Calculated properties

- Ca2PtPd(110) surface in Fm-3m, #225, t_film = 4.9 Å: HSE vacuum work function 2.96 eV
- Hf2PtS3Se3, Bi substituting for Se (site 1 of 3) in a sheet, 1 in 9: MS1 (remark: doubtful) vacuum work function 4.93 eV
- Fe6Co, (11-20)-oriented film, film thickness ~10 Å, {321}-oriented with respect to the parent cubic axes, Al in place of the outermost Fe: LDA vacuum work function 4.43 eV
- Ti3Bi(101) surface in I4/mcm, #140, t_film = 11.8 Å: GGA-PBEsol vacuum work function 4.03 eV
- PtCu(001) surface in I41/amd, #141, t_film = 20.9 Å: r2SCAN+SOC vacuum work function 5.33 eV
- SrScPt2Ga2 in P-3m1, (11-20) surface, 8.8 Å film: HSE vacuum work function 3.58 eV
- MgHfNiZn in F-43m, (110) surface, 4.4 Å film: HISS+SOC vacuum work function 4.10 eV
- TaSn2S4Se2 in C2/m, #12, 2D slab, N = 2 layers: LDA vacuum work function 5.64 eV